Relaxed structures from a DFT study of Mn on Al's site in GaAlSb2 (P-4m2)

They can include metastable forms and reference structures, such as a clean host or a free molecule. Learned potentials proposed many of the starting structures, and made any amorphous part.

A periodic cell (Al11Ga12MnSb24, charge +1, net moment 3 μB), relaxed in HSE06:
48
Lattice="-4.3383 -8.6766 -6.1288 4.3383 -8.6766 6.1288 -8.6766 4.3383 6.1288" pbc="T T T"
Al -6.57 -6.502 -3.08
Sb -2.172 -13.029 -1.522
Sb -6.511 -8.674 -1.549
Sb -2.165 -8.734 -1.53
Sb -6.528 -4.328 -1.528
Sb -2.168 -4.293 -1.523
Ga -0.015 -17.335 0.008
Ga -0.012 -13.014 0.004
Ga -4.349 -8.684 -0.02
Ga -8.686 -4.338 0.022
Ga -4.352 -4.344 -0.019
Sb -4.342 -10.853 1.523
Sb -0.014 -10.851 1.535
Sb -8.654 -6.525 1.524
Sb -4.337 -6.517 1.51
Sb -0.006 -6.519 1.518
Sb -4.291 -2.168 1.515
Sb 0.014 -2.162 1.511
Sb -0.047 -15.171 1.571
Sb -8.613 -2.161 1.564
Al -10.832 -6.542 3.033
Al -6.507 -10.834 3.07
Al -2.185 -10.826 3.068
Al 2.158 -10.805 3.053
Al -6.495 -6.514 3.071
Al -2.174 -6.504 3.053
Mn -10.839 -2.174 3.061
Al -6.444 -2.184 3.056
Al -2.139 -2.176 3.056
Sb -6.511 -12.993 4.628
Sb -6.505 -8.682 4.625
Sb -2.174 -8.666 4.609
Sb 2.152 -8.652 4.621
Sb -6.49 -4.348 4.605
Sb -2.171 -4.342 4.59
Sb -6.496 -0.006 4.595
Ga -4.337 -8.666 6.149
Ga -0.014 -8.667 6.136
Ga -8.677 -4.345 6.107
Ga -4.327 -4.336 6.128
Ga -0.009 -4.333 6.116
Ga -8.668 -0.01 6.106
Ga -4.33 -0.014 6.117
Sb -4.34 -6.499 7.674
Sb -0.05 -6.493 7.657
Sb -4.333 -2.171 7.657
Al -2.188 -6.494 9.22
Al -6.51 -2.167 9.17

A periodic cell (Al11Ga12MnSb24, net moment 4 μB), relaxed in HSE06:
48
Lattice="-4.3383 -8.6766 -6.1288 4.3383 -8.6766 6.1288 -8.6766 4.3383 6.1288" pbc="T T T"
Al -6.517 -6.515 -3.105
Sb -2.183 -13.007 -1.542
Sb -6.505 -8.662 -1.524
Sb -2.173 -8.689 -1.47
Sb -6.496 -4.356 -1.546
Sb -2.167 -4.315 -1.464
Ga -0.024 -13.036 -0.016
Ga -8.678 -8.669 -0.005
Ga -4.341 -8.693 0.02
Ga -0.001 -8.693 0.012
Ga -8.649 -4.324 -0.014
Ga -4.342 -4.317 0.013
Ga 0.006 -4.312 0.015
Sb -0.026 -15.191 1.514
Sb -4.348 -10.865 1.546
Sb 0.002 -10.875 1.527
Sb -8.668 -6.496 1.528
Sb -4.346 -6.503 1.532
Sb 0.007 -6.504 1.526
Sb -8.649 -2.167 1.516
Sb -4.321 -2.151 1.548
Sb 0.012 -2.135 1.541
Al -6.503 -2.162 3.046
Al -6.514 -10.85 3.077
Al -2.164 -10.853 3.061
Al -10.835 -6.478 3.063
Al -6.506 -6.506 3.076
Al -2.166 -6.496 3.051
Mn -10.843 -2.163 3.063
Al -2.154 -2.157 3.074
Sb -6.504 -13.021 4.611
Sb -6.512 -8.68 4.609
Sb -2.16 -8.669 4.575
Sb 2.157 -8.686 4.585
Sb -6.514 -4.329 4.601
Sb -2.179 -4.337 4.599
Sb -6.513 0.003 4.604
Ga -4.317 -8.694 6.11
Ga -0.005 -8.68 6.118
Ga 4.32 -8.664 6.107
Ga -4.349 -4.341 6.128
Ga -0.008 -4.338 6.122
Sb -4.343 -6.523 7.649
Sb -0.025 -6.51 7.649
Sb -4.336 -2.167 7.655
Al -6.509 -6.534 9.184
Al -2.183 -6.507 9.192
Al -6.508 -2.167 9.18

A periodic cell (Al11Ga12MnSb24, charge -1, net moment 5 μB), relaxed in HSE06:
48
Lattice="-4.3383 -8.6766 -6.1288 4.3383 -8.6766 6.1288 -8.6766 4.3383 6.1288" pbc="T T T"
Al -6.509 -6.513 -3.102
Mn -2.163 -6.504 -3.055
Al -2.161 -10.837 -3.036
Sb -2.181 -13.021 -1.547
Sb -6.499 -8.663 -1.525
Sb -2.172 -8.708 -1.502
Sb -6.49 -4.358 -1.546
Sb -2.161 -4.303 -1.499
Ga -0.029 -13.04 -0.001
Ga -8.679 -8.665 -0.004
Ga -4.324 -8.702 0.014
Ga -0.022 -8.705 0.009
Ga -8.645 -4.323 -0.004
Ga -4.321 -4.309 0.004
Ga -0.017 -4.298 0.018
Sb -0.023 -15.193 1.504
Sb -4.352 -10.864 1.548
Sb 0.01 -10.869 1.53
Sb -8.674 -6.5 1.529
Sb -4.338 -6.502 1.514
Sb 0.007 -6.504 1.503
Sb -8.641 -2.167 1.502
Sb -4.323 -2.156 1.547
Sb 0.022 -2.138 1.542
Al -2.16 -6.498 3.045
Al -6.518 -10.854 3.086
Al -2.161 -10.855 3.065
Al 2.163 -10.854 3.089
Al -6.5 -6.508 3.068
Al 2.161 -6.505 3.055
Al -6.505 -2.158 3.051
Al -2.149 -2.154 3.073
Sb -6.51 -13.022 4.616
Sb -6.514 -8.675 4.606
Sb -2.158 -8.665 4.574
Sb 2.155 -8.671 4.576
Sb -6.519 -4.331 4.597
Sb -2.177 -4.337 4.594
Sb -6.523 0.003 4.605
Ga -4.316 -8.693 6.12
Ga -0.002 -8.678 6.126
Ga 4.309 -8.659 6.123
Ga -4.351 -4.344 6.131
Ga -0.006 -4.341 6.128
Sb -4.338 -2.166 7.65
Sb -4.352 -6.518 7.653
Sb -0.027 -6.51 7.654
Al -2.188 -6.504 9.201

A periodic cell (Al11Ga12MnSb24, charge +4), relaxed in HSE06 with forces of up to 0.11 eV/Å left:
48
Lattice="-4.3383 -8.6766 -6.1288 4.3383 -8.6766 6.1288 -8.6766 4.3383 6.1288" pbc="T T T"
Al -6.505 -6.497 -3.021
Mn -2.163 -6.477 -3.049
Sb -2.195 -8.552 -1.619
Sb -2.173 -4.419 -1.579
Sb -2.151 -13.002 -1.494
Sb -6.537 -8.692 -1.524
Sb -6.533 -4.316 -1.493
Ga -4.383 -8.654 -0.025
Ga -12.984 -4.355 -0.006
Ga -8.72 -4.371 -0.006
Ga -4.365 -4.369 -0.013
Sb -4.313 -10.821 1.511
Sb -0.018 -10.796 1.53
Sb -8.686 -6.524 1.53
Sb -4.332 -6.506 1.545
Sb -4.369 -2.193 1.508
Sb -0.033 -2.189 1.524
Sb -0.005 -6.502 1.563
Sb -8.821 -2.171 1.598
Sb 0.133 -15.19 1.653
Al -6.496 -10.84 3.01
Al -10.852 -6.51 3.027
Al -6.516 -6.52 3.033
Al -2.201 -2.179 3.037
Al -2.173 -10.84 3.062
Al -2.173 -6.532 3.066
Al -6.535 -2.19 3.051
Sb -6.513 -12.99 4.593
Sb -6.505 -8.674 4.606
Sb 2.174 -8.675 4.644
Sb -6.494 -4.341 4.606
Sb -2.157 -4.328 4.626
Sb -6.506 -0.014 4.575
Sb -2.169 -8.687 4.661
Ga -8.636 -8.656 6.136
Ga -4.363 -8.66 6.13
Ga 0.015 -8.676 6.138
Ga 0.017 -4.357 6.113
Ga -8.654 -4.303 6.087
Ga -4.318 -4.349 6.108
Ga -8.639 -0.032 6.096
Ga -4.362 -0.012 6.115
Sb -4.309 -6.496 7.672
Sb 0.034 -6.508 7.666
Sb -4.349 -2.167 7.67
Al -6.487 -6.49 9.157
Al -2.133 -6.499 9.184
Al -6.495 -2.174 9.198

A periodic cell (Al11Ga12MnSb24, charge +4, net moment 2 μB), relaxed in HSE06 with forces of up to 0.10 eV/Å left:
48
Lattice="-4.3383 -8.6766 -6.1288 4.3383 -8.6766 6.1288 -8.6766 4.3383 6.1288" pbc="T T T"
Al -6.492 -6.51 -3.047
Mn -2.154 -6.487 -3.021
Sb -2.155 -13.028 -1.492
Sb -6.528 -8.682 -1.522
Sb -2.212 -8.729 -1.48
Sb -6.512 -4.331 -1.515
Sb -2.169 -4.265 -1.461
Ga -4.389 -8.68 0.005
Ga -8.695 -4.354 -0.018
Ga -4.364 -4.336 0.001
Sb -0.002 -15.213 1.499
Sb -4.339 -10.843 1.542
Sb -0.006 -10.832 1.543
Sb -8.68 -6.513 1.521
Sb -4.337 -6.502 1.533
Sb -0.005 -6.505 1.543
Sb -4.356 -2.165 1.542
Sb -0.008 -2.173 1.548
Sb -8.675 -2.142 1.467
Al -6.52 -10.86 3.034
Al -10.835 -6.528 3.045
Al -6.515 -6.501 3.033
Al -2.169 -6.509 3.046
Al -2.172 -10.841 3.059
Al -6.539 -2.169 3.064
Al -2.178 -2.181 3.054
Sb -6.501 -13.013 4.595
Sb -6.501 -8.662 4.588
Sb -2.157 -8.664 4.623
Sb 2.171 -8.672 4.631
Sb -6.51 -4.335 4.61
Sb -2.164 -4.332 4.625
Sb -6.516 0.003 4.603
Ga -8.634 -8.656 6.116
Ga 0.01 -8.676 6.13
Ga -4.34 -8.634 6.09
Ga 0.009 -4.354 6.119
Ga -8.67 -4.327 6.106
Ga -4.331 -4.346 6.109
Ga -8.648 -0.008 6.124
Ga -4.35 -0.012 6.106
Ga -8.649 4.286 6.092
Sb -4.327 -6.491 7.668
Sb 0.013 -6.508 7.67
Sb -4.354 -2.159 7.665
Al -6.495 -6.485 9.169
Al -2.153 -6.511 9.181
Al -6.507 -2.181 9.185

A periodic cell (Al11Ga12MnSb24, charge +2, net moment 2 μB), relaxed in HSE06 with forces of up to 0.13 eV/Å left:
48
Lattice="-4.3383 -8.6766 -6.1288 4.3383 -8.6766 6.1288 -8.6766 4.3383 6.1288" pbc="T T T"
Al -6.508 -6.503 -3.046
Mn -2.157 -6.503 -3.002
Sb -2.172 -13.023 -1.515
Sb -6.507 -8.674 -1.531
Sb -2.157 -8.743 -1.518
Sb -6.517 -4.324 -1.518
Sb -2.202 -4.274 -1.499
Ga -4.338 -13.01 -0.004
Ga -4.349 -8.688 -0.006
Ga -8.703 -4.372 -0.016
Ga -4.371 -4.328 0.021
Sb 0.003 -15.156 1.514
Sb -4.335 -10.85 1.531
Sb -8.672 -6.525 1.514
Sb -4.325 -6.515 1.516
Sb 0 -6.52 1.527
Sb -8.687 -2.178 1.499
Sb -4.355 -2.155 1.544
Sb -0.018 -2.164 1.532
Sb 0.004 -10.842 1.561
Al -10.844 -6.549 3.029
Al -6.503 -6.508 3.042
Al -6.513 -10.838 3.051
Al -2.179 -10.832 3.073
Al -2.166 -6.503 3.061
Al -6.527 -2.179 3.087
Al -2.179 -2.174 3.07
Sb -6.51 -13.009 4.584
Sb -6.503 -8.67 4.59
Sb -2.168 -8.666 4.612
Sb 2.167 -8.648 4.634
Sb -6.5 -4.354 4.603
Sb -2.167 -4.339 4.599
Sb -6.517 0.004 4.601
Ga -4.35 -8.651 6.115
Ga -0.003 -8.677 6.135
Ga -8.665 -8.631 6.107
Ga -8.665 -4.354 6.123
Ga -4.325 -4.339 6.121
Ga -8.674 -0.012 6.123
Ga -4.341 -0.021 6.112
Ga -8.653 4.32 6.119
Sb 0.008 -6.501 7.647
Sb -4.34 -2.172 7.649
Sb -4.324 -6.502 7.658
Al -6.487 -6.466 9.186
Al -2.153 -6.512 9.189
Al -6.5 -2.166 9.176

A periodic cell (Al11Ga12MnSb24, charge +2, net moment 4 μB), relaxed in HSE06:
48
Lattice="-4.3383 -8.6766 -6.1288 4.3383 -8.6766 6.1288 -8.6766 4.3383 6.1288" pbc="T T T"
Al -6.529 -6.504 -3.101
Mn -2.164 -6.505 -3.031
Sb -2.169 -13.018 -1.521
Sb -2.156 -8.75 -1.505
Sb -6.505 -8.668 -1.542
Sb -6.519 -4.339 -1.523
Sb -2.174 -4.269 -1.487
Ga -0.004 -17.336 -0.004
Ga -0.007 -13.017 -0.011
Ga -4.345 -8.682 -0.02
Ga -8.692 -4.337 -0.005
Ga -4.358 -4.331 -0.004
Sb -4.339 -10.853 1.535
Sb -0.005 -10.867 1.548
Sb -8.67 -6.52 1.51
Sb -4.334 -6.513 1.524
Sb 0.001 -6.51 1.528
Sb -8.631 -2.17 1.549
Sb -4.312 -2.159 1.542
Sb 0.006 -2.147 1.529
Sb -0.015 -15.168 1.563
Al -10.837 -6.531 3.024
Al -6.509 -6.504 3.045
Al -6.511 -10.838 3.06
Al -2.179 -10.833 3.066
Al -2.165 -6.502 3.052
Al -6.488 -2.18 3.051
Al -2.152 -2.171 3.055
Sb -6.518 -13.012 4.613
Sb -6.509 -8.67 4.613
Sb -2.168 -8.667 4.618
Sb 2.162 -8.661 4.627
Sb -6.507 -4.346 4.608
Sb -2.163 -4.337 4.605
Sb -6.511 -0.005 4.601
Ga -4.344 -8.675 6.128
Ga -0.004 -8.67 6.133
Ga -8.675 -4.353 6.121
Ga -4.333 -4.34 6.112
Ga 0.003 -4.339 6.118
Ga -8.671 0.004 6.115
Ga -4.335 -0.018 6.102
Sb -4.347 -6.507 7.662
Sb -0.034 -6.5 7.672
Sb -4.335 -2.175 7.658
Al -6.508 -6.477 9.177
Al -2.188 -6.51 9.188
Al -6.505 -2.168 9.173

A periodic cell (Al11Ga12MnSb24, charge -2, net moment 4 μB), relaxed in HSE06:
48
Lattice="-4.3383 -8.6766 -6.1288 4.3383 -8.6766 6.1288 -8.6766 4.3383 6.1288" pbc="T T T"
Al -6.52 -6.514 -3.1
Al -2.167 -10.841 -3.04
Mn -2.192 -6.494 -3.048
Sb -6.481 -4.357 -1.554
Sb -2.182 -13.019 -1.548
Sb -6.491 -8.661 -1.524
Sb -2.163 -8.699 -1.533
Sb -2.152 -4.297 -1.524
Ga -0.014 -17.335 -0.002
Ga -4.339 -13.017 0.009
Ga -0.016 -13.05 0.003
Ga -8.671 -8.66 0.003
Ga -4.297 -8.7 0.02
Ga -0.022 -8.712 0.004
Ga -8.63 -4.307 0.01
Ga -4.3 -4.311 0.005
Ga -0.014 -4.298 0.013
Sb -0.039 -15.198 1.517
Sb 0 -10.874 1.534
Sb -8.683 -6.499 1.538
Sb -4.346 -6.499 1.528
Sb 0.003 -6.505 1.502
Sb -8.677 -2.167 1.545
Sb 0.01 -2.142 1.547
Sb -4.353 -10.863 1.558
Sb -4.334 -2.155 1.552
Al -2.157 -6.494 3.039
Al -6.513 -2.158 3.049
Al -6.52 -10.855 3.078
Al -2.158 -10.861 3.062
Al 2.158 -10.843 3.081
Al -6.505 -6.51 3.068
Al -2.155 -2.148 3.072
Sb -6.5 -13.019 4.606
Sb -6.507 -8.679 4.597
Sb -2.154 -8.665 4.555
Sb 2.16 -8.668 4.573
Sb -6.515 -4.331 4.589
Sb -2.172 -4.334 4.586
Sb -6.516 0.003 4.599
Ga -4.302 -8.712 6.129
Ga 0.001 -8.679 6.125
Ga -4.345 -4.353 6.133
Sb -4.343 -2.17 7.648
Sb -4.36 -6.522 7.66
Sb -0.04 -6.514 7.659
Al -2.195 -6.501 9.2
Al -6.517 -2.165 9.177

A periodic cell (Al11Ga12MnSb24, charge -4, net moment 2 μB), relaxed in HSE06:
48
Lattice="-4.3383 -8.6766 -6.1288 4.3383 -8.6766 6.1288 -8.6766 4.3383 6.1288" pbc="T T T"
Al -6.526 -6.531 -3.093
Al -2.176 -10.798 -3.013
Sb -2.107 -8.617 -1.568
Sb -2.16 -4.368 -1.556
Sb -2.182 -12.997 -1.543
Sb -6.466 -8.655 -1.5
Sb -6.469 -4.378 -1.545
Ga -4.337 -13.033 0.037
Ga -0.011 -13.04 0.013
Ga -8.659 -8.668 0.018
Ga -4.227 -8.714 0.018
Ga -0.007 -8.713 0.028
Ga -8.614 -4.333 0.022
Ga -4.276 -4.301 0.025
Ga -0.049 -4.264 0.029
Sb -0.068 -15.202 1.489
Sb -0.026 -10.9 1.546
Sb -4.344 -6.504 1.499
Sb 0.012 -6.485 1.473
Sb -8.667 -2.173 1.515
Sb -4.38 -10.889 1.564
Sb -8.693 -6.514 1.553
Sb -4.335 -2.119 1.56
Sb 0.004 -2.097 1.565
Al -2.152 -6.485 3.017
Mn -10.879 -2.162 2.988
Al -6.525 -10.863 3.105
Al -2.188 -10.894 3.071
Al 2.136 -10.887 3.086
Al -6.49 -6.499 3.063
Al 2.142 -6.484 3.053
Al -6.52 -2.14 3.055
Al -2.161 -2.125 3.092
Sb -2.144 -8.665 4.527
Sb 2.153 -8.68 4.54
Sb -6.505 -13.033 4.621
Sb -6.5 -8.667 4.596
Sb -6.509 -4.318 4.582
Sb -2.161 -4.333 4.583
Sb -6.525 0.002 4.629
Ga -4.281 -8.709 6.119
Ga 0.004 -8.685 6.119
Ga 4.305 -8.662 6.122
Ga -4.34 -4.347 6.138
Sb -4.374 -6.525 7.652
Sb -0.054 -6.539 7.657
Sb -4.349 -2.169 7.669
Al -2.208 -6.516 9.208

A periodic cell (Al11Ga12MnSb24, charge -4, net moment 4 μB), relaxed in HSE06 with forces of up to 0.11 eV/Å left:
48
Lattice="-4.3383 -8.6766 -6.1288 4.3383 -8.6766 6.1288 -8.6766 4.3383 6.1288" pbc="T T T"
Al -6.52 -6.522 -3.1
Mn -2.203 -6.495 -3.085
Al -2.176 -10.828 -3.041
Sb -2.193 -13.012 -1.567
Sb -6.468 -4.364 -1.561
Sb -6.482 -8.666 -1.53
Sb -2.13 -8.682 -1.539
Sb -2.139 -4.312 -1.528
Ga -4.326 -13.038 0.044
Ga -0.022 -13.038 0.001
Ga -8.656 -8.669 0.024
Ga -4.264 -8.694 0.032
Ga -8.605 -4.322 0.03
Ga -4.279 -4.311 0.03
Ga -0.002 -4.291 0.035
Sb -0.062 -15.187 1.497
Sb -0.03 -10.884 1.535
Sb -4.346 -6.497 1.534
Sb -0.017 -6.499 1.508
Sb -8.68 -2.158 1.528
Sb -0.011 -2.125 1.545
Sb -4.382 -10.87 1.55
Sb -8.691 -6.506 1.551
Sb -4.358 -2.142 1.558
Al -2.159 -6.485 3.043
Al 2.148 -6.487 3.038
Al -6.528 -10.853 3.085
Al -2.187 -10.88 3.055
Al 2.138 -10.867 3.072
Al -6.497 -6.513 3.062
Al -6.525 -2.157 3.053
Al -2.169 -2.144 3.072
Sb -2.144 -8.673 4.533
Sb 2.158 -8.669 4.527
Sb -6.491 -13.016 4.607
Sb -6.506 -8.678 4.591
Sb -6.488 -4.34 4.573
Sb -2.151 -4.327 4.578
Sb -6.507 0.011 4.592
Ga -4.284 -8.701 6.123
Ga 0.018 -8.678 6.132
Ga 4.316 -8.653 6.119
Ga -8.658 -4.371 6.154
Ga -4.316 -4.349 6.152
Sb -4.385 -6.534 7.66
Sb -0.059 -6.534 7.683
Sb -4.357 -2.166 7.672
Al -2.214 -6.499 9.198

A periodic cell (Al11Ga12MnSb24, charge -3, net moment 3 μB), relaxed in HSE06:
48
Lattice="-4.3383 -8.6766 -6.1288 4.3383 -8.6766 6.1288 -8.6766 4.3383 6.1288" pbc="T T T"
Al -6.518 -6.521 -3.094
Mn -2.196 -6.492 -3.072
Al -2.178 -10.832 -3.035
Sb -2.184 -13.019 -1.553
Sb -6.468 -4.361 -1.554
Sb -6.48 -8.662 -1.513
Sb -2.156 -8.679 -1.54
Sb -2.145 -4.315 -1.525
Ga -0.012 -17.338 -0.002
Ga -4.334 -13.023 0.021
Ga -0.016 -13.049 0.005
Ga -8.662 -8.656 0.013
Ga -4.276 -8.699 0.038
Ga -0.02 -8.713 0.01
Ga -8.617 -4.31 0.014
Ga -4.285 -4.308 0.021
Ga -0.007 -4.293 0.02
Sb -0.047 -15.2 1.501
Sb -4.366 -10.872 1.548
Sb -0.011 -10.878 1.527
Sb -8.69 -6.495 1.538
Sb -4.353 -6.495 1.52
Sb -0.009 -6.503 1.49
Sb -8.68 -2.17 1.536
Sb -4.343 -2.143 1.546
Sb -0.003 -2.136 1.541
Al -2.166 -6.489 3.038
Al 2.147 -6.501 3.044
Al -6.527 -10.855 3.081
Al -2.171 -10.867 3.061
Al 2.149 -10.854 3.086
Al -6.507 -6.511 3.071
Al -6.519 -2.157 3.052
Al -2.166 -2.143 3.079
Sb -2.146 -8.665 4.544
Sb -6.494 -13.02 4.607
Sb -6.5 -8.68 4.6
Sb 2.159 -8.67 4.567
Sb -6.508 -4.333 4.593
Sb -2.167 -4.333 4.588
Sb -6.507 0.003 4.601
Ga -4.287 -8.712 6.134
Ga 0.004 -8.675 6.13
Ga -4.337 -4.355 6.143
Sb -4.351 -2.168 7.643
Sb -4.366 -6.526 7.655
Sb -0.039 -6.518 7.654
Al -2.195 -6.503 9.199

A periodic cell (Al11Ga12MnSb24, charge +4, net moment 4 μB), relaxed in HSE06:
48
Lattice="-4.3383 -8.6766 -6.1288 4.3383 -8.6766 6.1288 -8.6766 4.3383 6.1288" pbc="T T T"
Al -6.502 -6.504 -3.049
Mn -2.154 -6.506 -3.015
Sb -2.166 -13.022 -1.506
Sb -6.507 -8.675 -1.509
Sb -2.172 -8.747 -1.483
Sb -6.506 -4.33 -1.51
Sb -2.191 -4.267 -1.483
Ga -4.357 -8.683 0.003
Ga -0.004 -8.694 -0.005
Ga -8.699 -4.365 -0.023
Ga -4.364 -4.328 0.013
Sb -0.012 -15.169 1.495
Sb -4.338 -10.855 1.54
Sb -8.675 -6.515 1.531
Sb -4.33 -6.506 1.533
Sb 0.002 -6.508 1.529
Sb -8.658 -2.173 1.476
Sb -4.357 -2.157 1.547
Sb -0.01 -2.161 1.549
Sb 0.012 -10.848 1.56
Al -6.518 -10.848 3.048
Al -10.849 -6.53 3.039
Al -6.51 -6.502 3.043
Al -2.177 -10.846 3.058
Al -2.169 -6.502 3.053
Al -6.536 -2.166 3.086
Al -2.187 -2.161 3.066
Sb -6.503 -13.022 4.59
Sb -6.5 -8.668 4.59
Sb -2.16 -8.672 4.604
Sb 2.18 -8.659 4.629
Sb -6.511 -4.343 4.619
Sb -2.163 -4.33 4.611
Sb -6.513 0.01 4.617
Ga -4.347 -8.656 6.095
Ga -0.004 -8.684 6.115
Ga -8.659 -8.641 6.096
Ga -4.34 -4.341 6.112
Ga -0.004 -4.344 6.119
Ga -8.68 0.006 6.121
Ga -4.348 -0.002 6.117
Ga -8.651 4.314 6.108
Sb -4.322 -6.505 7.65
Sb 0.015 -6.518 7.652
Sb -4.336 -2.168 7.654
Al -6.487 -6.483 9.174
Al -2.162 -6.512 9.174
Al -6.507 -2.171 9.17

A periodic cell (Al11Ga12MnSb24, charge +2, net moment 4 μB), relaxed in HSE06 with forces of up to 0.12 eV/Å left:
48
Lattice="-4.3383 -8.6766 -6.1288 4.3383 -8.6766 6.1288 -8.6766 4.3383 6.1288" pbc="T T T"
Al -6.581 -6.497 -3.076
Sb -2.174 -13.036 -1.507
Sb -6.515 -8.679 -1.542
Sb -2.166 -8.743 -1.535
Sb -6.528 -4.323 -1.512
Sb -2.168 -4.285 -1.53
Ga -0.01 -17.33 0.008
Ga -0.009 -13.012 0.001
Ga -4.348 -8.685 -0.034
Ga -8.686 -4.335 0.019
Ga -4.346 -4.348 -0.029
Sb -4.343 -10.85 1.528
Sb -0.016 -10.844 1.546
Sb -8.658 -6.53 1.528
Sb -4.337 -6.522 1.518
Sb -0.007 -6.52 1.523
Sb -4.289 -2.169 1.512
Sb 0.013 -2.171 1.515
Sb -0.057 -15.167 1.587
Sb -8.61 -2.16 1.577
Al -10.833 -6.557 3.028
Al -2.173 -6.509 3.045
Al -6.433 -2.186 3.046
Al -2.14 -2.178 3.044
Al -6.507 -10.832 3.06
Al -2.187 -10.827 3.061
Al 2.158 -10.787 3.052
Al -6.498 -6.519 3.059
Mn -10.842 -2.173 3.061
Sb -6.511 -12.989 4.637
Sb -6.502 -8.682 4.637
Sb -2.174 -8.669 4.621
Sb 2.156 -8.64 4.636
Sb -6.49 -4.351 4.609
Sb -2.169 -4.343 4.597
Sb -6.491 -0.009 4.598
Ga -4.332 -8.666 6.147
Ga -0.012 -8.661 6.128
Ga -8.676 -4.347 6.094
Ga -4.325 -4.336 6.115
Ga -0.011 -4.335 6.109
Ga -8.665 -0.013 6.091
Ga -4.33 -0.018 6.109
Sb -4.344 -6.491 7.68
Sb -0.053 -6.492 7.667
Sb -4.334 -2.175 7.665
Al -2.192 -6.49 9.215
Al -6.511 -2.165 9.163

A periodic cell (Al11Ga12MnSb24, charge +1, net moment 3 μB), relaxed in DD-RSH-CAM:
48
Lattice="-4.3383 -8.6766 -6.1288 4.3383 -8.6766 6.1288 -8.6766 4.3383 6.1288" pbc="T T T"
Al -6.579 -6.504 -3.085
Sb -6.511 -8.673 -1.554
Sb -2.176 -13.036 -1.531
Sb -2.167 -8.771 -1.511
Sb -6.523 -4.331 -1.539
Sb -2.169 -4.255 -1.502
Ga -0.018 -13.009 -0.004
Ga -4.352 -8.693 -0.013
Ga -8.68 -4.342 0.013
Ga -4.356 -4.339 -0.011
Sb -0.08 -15.171 1.548
Sb -4.346 -10.858 1.537
Sb -0.009 -10.855 1.547
Sb -8.654 -6.526 1.529
Sb -4.339 -6.519 1.517
Sb -0.004 -6.52 1.522
Sb -8.579 -2.16 1.54
Sb -4.285 -2.163 1.525
Sb 0.019 -2.159 1.52
Al -10.831 -6.553 3.038
Al -2.172 -6.502 3.048
Al -6.509 -10.834 3.074
Al -2.184 -10.827 3.067
Al 2.158 -10.794 3.06
Al -6.497 -6.514 3.07
Mn -10.839 -2.174 3.063
Al -6.436 -2.184 3.056
Al -2.133 -2.176 3.057
Sb -6.513 -12.994 4.624
Sb -6.504 -8.679 4.62
Sb -2.169 -8.662 4.597
Sb 2.147 -8.644 4.613
Sb -6.491 -4.347 4.601
Sb -2.169 -4.343 4.584
Sb -6.496 -0.007 4.592
Ga -4.328 -8.661 6.141
Ga -0.015 -8.665 6.136
Ga 4.316 -8.662 6.129
Ga -8.675 -4.353 6.114
Ga -4.325 -4.336 6.127
Ga -0.009 -4.332 6.116
Ga -8.666 -0.005 6.114
Ga -4.33 -0.016 6.117
Sb -4.343 -6.497 7.68
Sb -0.059 -6.492 7.662
Sb -4.332 -2.172 7.664
Al -2.194 -6.494 9.223
Al -6.511 -2.167 9.166

A periodic cell (Al11Ga12MnSb24, net moment 4 μB), relaxed in DD-RSH-CAM:
48
Lattice="-4.3383 -8.6766 -6.1288 4.3383 -8.6766 6.1288 -8.6766 4.3383 6.1288" pbc="T T T"
Al -6.53 -6.517 -3.107
Sb -6.491 -4.358 -1.555
Sb -2.187 -13.015 -1.55
Sb -6.505 -8.661 -1.527
Sb -2.173 -8.726 -1.458
Sb -2.166 -4.277 -1.452
Ga -0.03 -13.032 -0.023
Ga -8.678 -8.67 -0.005
Ga -4.345 -8.699 0.026
Ga 0.002 -8.699 0.019
Ga -8.644 -4.329 -0.022
Ga -4.344 -4.312 0.018
Ga 0.009 -4.305 0.022
Sb -0.059 -15.192 1.498
Sb 0.004 -10.878 1.537
Sb -8.669 -6.497 1.534
Sb -4.348 -6.504 1.539
Sb 0.008 -6.503 1.53
Sb -8.615 -2.167 1.501
Sb -4.351 -10.87 1.558
Sb -4.315 -2.147 1.557
Sb 0.016 -2.132 1.551
Al -2.165 -6.494 3.047
Al -6.491 -2.161 3.048
Al -6.516 -10.851 3.081
Al -2.163 -10.854 3.06
Al -10.833 -6.492 3.067
Al -6.508 -6.505 3.076
Mn -10.844 -2.162 3.064
Al -2.149 -2.156 3.076
Sb -6.506 -13.024 4.607
Sb -6.512 -8.678 4.604
Sb -2.156 -8.666 4.564
Sb 2.154 -8.678 4.576
Sb -6.514 -4.329 4.598
Sb -2.178 -4.337 4.593
Sb -6.513 0.004 4.601
Ga -4.31 -8.689 6.102
Ga -0.004 -8.679 6.116
Ga 4.313 -8.669 6.1
Ga -4.347 -4.34 6.127
Ga -0.009 -4.338 6.121
Sb -4.346 -6.521 7.655
Sb -0.034 -6.51 7.653
Sb -4.335 -2.168 7.661
Al -6.509 -6.521 9.187
Al -2.187 -6.508 9.192
Al -6.508 -2.167 9.177
